DFT results

BaAl2TiO6 (R32) | QSGW | theoretical band gap 4.21 eV
rhombohedral VS₂H (R3m) | LDA | theoretical band gap 0.71 eV
Ti3Ru3IrPt2Sn3 (Imm2), +1.5% uniaxial strain along [100] | HSE | theoretical band gap 0.00 eV
SnCdSe2 (P3m1), on the lattice of PbCdSe2 | HSE | theoretical band gap 0.98 eV